Computed values

At the DFT (r2SCAN) level, BeSe (space group F-43m) (in tension along [110], other stresses relaxed) shows a length of the most stretched Be–Se bond at 12.5% tensile strain of 2.370 angstrom, a length of the most stretched Be–Se bond at 15% tensile strain of 2.400 angstrom, a length of the most stretched Be–Se bond at 17.5% tensile strain of 2.432 angstrom, a length of the most stretched Be–Se bond at 20% tensile strain of 2.466 angstrom, a length of the most stretched Be–Se bond at 22.5% tensile strain of 2.500 angstrom and a length of the most stretched Be–Se bond at 25% tensile strain of 2.536 angstrom.